With a fit to the RPA's screening (on r2SCAN's bands), we obtain for La2Sb3O9H3 (space group Pnma) a screening wavenumber of 1.33 Å⁻¹.